Calculated properties

With PBEsol, we obtain for the band of the bend of OH bonded to Si (the higher in wavenumber of 2 such; one mode per cell) at the reacting site before the step Al-O-H* + Hf(NMe2)4 → Al-O-Hf(NMe2)3* + HNMe2 (earlier: AlMe3 monomer binds at O-H and loses Me as CH4, then H2O replaces the grafted group's Me with OH, releasing CH4 (twice)) on α-cristobalite SiO2(101) surface with 4.9 single silanol groups per nm² (1.6 nm² per periodic cell) (remark: not checked against measurements) an IR intensity per cell with the field normal to the surface of 74 km/mol.

Calculations on S on As's site in zinc-blende AlAs in F-43m (charge +1) with PBEsol (partly with r2SCAN force constants) + T-matrix (remark: not checked against measurements; the defect's scattering is probably a little low; a charged defect's resonance can depend on the cell's size) yield a frequency of the lowest phonon-scattering resonance, sharp or broad, determined from scattering phase shifts of 4.0 THz.

Calculations on the reaction Ti(CH3)2Cp2* → Ti(CH3)2(Cp)* + (Cp)* on Si-terminated C54-TiSi2(111) precovered with 3.9 N(CH3)2 per nm² (slab cell with a surface area of 1.82 nm²) with harmonic transition-state theory on optB88-vdW//rev-vdW-DF2 (remark: the same calculation in rev-vdW-DF2 missed its lab check on clean surfaces' barriers; the search may have missed a lower arrangement of the layer; a lower path may have been missed; only an estimate, as no saddle converged; may be too fast, as any rise to the separated fragments isn't counted) yield a lg(k_fwd/s⁻¹) at 200 °C of -14.7, a lg(k_fwd/s⁻¹) at 300 °C of -9.3, a lg(k_fwd/s⁻¹) at 400 °C of -5.5 and a log10 of the reactive uptake coefficient at 300 °C, excluding site blocking by the layer of -20.4.

Calculations on substitutional Si on the W site in amorphous W64B20N16 (averaged over sites) with r²SCAN (remark: not checked against measurements; a learned potential made the glass; some hops differ from the host atom's; sites were chosen for an easy hop of the host's atom) yield a binding energy to a neighboring W vacancy (positive = attractive) of -0.14 eV and a Q − Q_self for the vacancy hop, with W as the self-diffusing atom (barrier difference less binding) of -0.45 eV.

Calculations on Co_2 on TiN(111) capped by a full O layer in the would-be N positions, one third of it H-covered (unreacted with the surface) with r2SCAN+rVV10 (remark: this method missed its lab check; rests on an intact structure that is metastable against reacting with the surface; an idealized termination) yield a heaped or upright minus flat-lying energy difference of 0.15 eV.

Calculations on an unsupported 6-cation-layer HfO2 (001) slab cleaved from the antipolar Pbca phase (bare surfaces, (hkl) referred to 10.0 × 5.2 × 5.0 Å, 1 Ti-for-Hf substitution per 52 Å² cell, dopants in the second cation layer) with r2SCAN+rVV10 (remark: not checked against measurements; the k-mesh can miss a band edge) yield an ionisation potential of the dopant-side surface of 6.89 eV, an IE (face away from the dopants) of 7.09 eV, an electron affinity of the surface near the dopants of 4.44 eV, a surface electron affinity on the side of the slab furthest from the dopant atoms of 4.63 eV and a calculated VBM–CBM gap (counting any surface states) of 2.45 eV.

Calculations on the adsorbed product of the step Ni(CO)4 → Ni(CO)3* + CO* on bare Rh(111) (coverage 1.01 per nm²) with r2SCAN on r2SCAN+rVV10 geometries (remark: the product may have lower forms) yield a work function after adsorption of 5.76 eV.

With a mean-field microkinetic model on optB88-vdW//rev-vdW-DF2 (worse than guessing on published processes), we obtain for thermal ALD of Al3Ta on Al-terminated Al3Ta(110) from Ta(N(CH3)2)5, then Al(C2H5)3 (doses: 10 Pa for 2 s then 100 Pa for 10 s, with 5 s purges) (remark: this model missed its lab check; the model has no sink for the precursor's carbon, so any that stays limits growth; the cycles deposit an excess of the co-reactant's metal, with solid AlN favoured; the co-reactant alone keeps depositing its own metal) a net Ta loading per cycle at T = 300 °C of 0.011 atoms/nm².

With PBEsol ΔSCF on HSE06 geometries, we obtain for an N atom (bonded to 2 Al at 1.88 to 1.97 Å, 1 Si at 1.93 Å and 1 Ga at 2.12 Å; 3.3 Å from the defect's centre; 0.4 Å into the Al0.25Ga0.75N from the interface at the N face (000-1) of Al0.25Ga0.75N) at an N vacancy (charge +1; 3.3 Å into the Al0.25Ga0.75N from the interface at the N face (000-1) of Al0.25Ga0.75N) in a stack of Si3N4 on the polar faces of Al0.25Ga0.75N (remark: atoms' shifts narrowly missed their lab check; one small model of the interface) a change in the same atom's N 1s binding energy on introducing the defect of 0.45 eV, an initial-state part of the defect-induced N 1s BE shift (same atom, with vs. without the defect) of 0.51 eV and a final-state (screening) contribution to the N 1s binding energy shift relative to the same atom in the defect-free structure of -0.06 eV.

Calculations on the gas-phase ligand exchange Sb(N(CH3)2)3 + SiH2Cl2 → Sb(N(CH3)2)2Cl + SiH2ClN(CH3)2 with ωB97M-V//ωB97X-D3(BJ) (remark: not checked against measurements) yield a ΔrH(298 K) of -62.1 kJ/mol, a reaction Gibbs energy ΔrG at 100 °C and 1 bar of -69.1 kJ/mol, a reaction Gibbs energy ΔrG at 200 °C and 1 bar of -70.8 kJ/mol, a reaction Gibbs energy ΔrG at 300 °C and 1 bar of -72.4 kJ/mol and a reaction Gibbs energy ΔrG at 400 °C and 1 bar of -74.0 kJ/mol.

With HSE06 + transition-state theory with a kT/h prefactor, we obtain for a normal Si–Si bond in the vicinity of the Si0.75Ge0.25(001)/SiO2 interface (Si0.75Ge0.25 at the in-plane lattice constant of Si) (1.6 Å into the Si0.75Ge0.25 from interface 1, total charge 0, reaction: Si-Si + H2S → Si-SH + H-Si) (remark: one path at one site in one model; an end point may not be fully relaxed; more than one step, with one saddle converged; the reactants have a lower arrangement; not checked against measurements) a log10 of the ZPE-corrected forward rate constant in s⁻¹ at 125 °C of -13.6 and a log10 of the ZPE-corrected forward rate constant in s⁻¹ at 400 °C of -2.6.

Calculations on a missing gallium atom complexed with a substitutional beryllium impurity at the gallium site (VGa–BeGa) in β-Ga2O3 in #12 (charge -1, spin 1/2, on the Ga site with 4 O at a mean 1.84 Å and the Ga site with 6 O at a mean 2.00 Å, about C1 symmetry, nucleus: O with 1 O at 1.30 Å and 1 Ga at 1.97 Å, 1.3 Å from the atom with the most spin) with HSE06 (remark: this charge is never the stable one; the ground state is unsure) yield a ¹⁷O A-tensor eigenvalue of smallest magnitude of 31.8 MHz, an intermediate-magnitude principal value of the ¹⁷O hyperfine tensor of 36.9 MHz, a principal component of A(¹⁷O) with the largest absolute value of -202 MHz and a core correction A1c to the ¹⁷O Fermi-contact hyperfine coupling of 65.2 MHz.

With HISS, we obtain for an arsenic dangling bond with two Ga neighbours and one Al neighbour plus an added H atom, near an Al2O3/GaAs(001) (As-terminated) interface (1.0 Å inside GaAs from interface 2, where its bottom As-terminated (001) surface meets Al2O3) (remark: one site in one model; one charge is only metastable; a lower structure may be missing; a nearby site is lower; a lower state of another sort isn't counted; the same calculation in HSE06 missed its lab check) a Fermi level position above the GaAs VBM where the stable charge state changes between +1 and 0 of -0.24 eV.

Calculations on the band of the antisymmetric C-H stretch of CH2 bonded to C and Ir (one mode per cell) at the reacting site after the step ZnEt* → Zn* + Et* (earlier: ZnEt2 dissociates at its bond to Et) on pristine Ir(111) (1.0 nm² per periodic cell) with rev-vdW-DF2 (remark: not checked against measurements; the product may have lower forms) yield an IR intensity per cell with the field normal to the surface of 0.0 km/mol.

With r²SCAN, we obtain for PtAl2 in #225 (C1 fluorite lattice, compression ∥ [111], all other σij = 0) (remark: past the first instability in r2SCAN) an ε_trans (⊥ load, ⊥ [1-10]) at ε_axial = −20% of 6.9 %, an ε_trans (⊥ load, ⊥ [1-10]) at ε_axial = −22% of 7.6 % and an ε_trans (⊥ load, ⊥ [1-10]) at ε_axial = −24% of 8.5 %.

With LAK on r2SCAN geometries, we obtain for an O atom (bonded to 3 Ga; 3.58 Å from the defect) at an O vacancy (charge +2; the missing O was bonded to 3 Ga; nearest metals Ga at 2.0 Å, Ga at 2.2 Å, Ga at 2.2 Å, Ga at 3.1 Å and Ga at 3.6 Å) in amorphous gallium-zinc oxide (5:1 Ga:Zn) (remark: such values missed their lab check; a learned potential made the glass; the sign means little, as η is near 1) a ¹⁷O NMR quadrupolar coupling parameter C_Q of -3.61 MHz.